formula; symmetry; system; functional; remark; result
titanium nitride; -; external pressure of 9 GPa; PET-OMat-S (machine-learned potential); without LO-TO splitting; highest Γ-point phonon frequency 522 cm-1
hexagonal NiTe2Zr6; P-62m, no. 189; biaxially strained by +3.6% in the (0001) plane, cell otherwise fixed; PBEsol; -; "mean nearest-neighbour (NN) spacing 2.847 Å; distance from zirconium to the closest atom in its first coordination shell 2.628 Å; longest center-to-vertex distance in the Zr coordination polyhedron 3.363 Å"
orthorhombic Ag6InSn; Pmm2, no. 25; (100)-plane biaxial strain: +1.5%; r2SCAN; -; mean atomic volume 19.5 Å³ per atom
GeSi9; R3m; -; PBEsol; -; mean atomic volume 20.3 Å³ per atom
monoclinic N4Ti2VZr; P2/m, no. 10; (010)-plane biaxial strain: -1%; PBEsol; -; "cell parameter a 5.158 Å; lattice constant b 3.050 Å; lattice constant c 5.211 Å; mass per unit volume 6.318 g/cm3; mean nearest-neighbour (NN) spacing 2.095 Å; distance from titanium to the closest atom in its first coordination shell 2.059 Å"
Heusler Co2GaMn; -; -; PET-OMat-S (machine-learned potential); -; mean atomic volume 11.5 Å³ per atom
TiTaSiGe; Pmm2; -; PBEsol; -; mean atomic volume 15.5 Å³ per atom
orthorhombic Cu4Fe3In; Pmmm, no. 47; lattice parameters set to Fe3Rh4In values; LDA; -; "density of states at the Fermi level 1.011 states/eV per atom; spin polarisation of the electronic states near the Fermi level -67.51 %; maximum local spin moment 2.680 μ_B"